First-principles data

## Cu6Sn5 (31-4) [C2/c, monoclinic]
RPBE results
work function φ: 4.21 eV

## Zr2Ta2W3O2 (109) [I4/mmm, tetragonal]
r2SCAN+rVV10 results
work function φ: 4.45 eV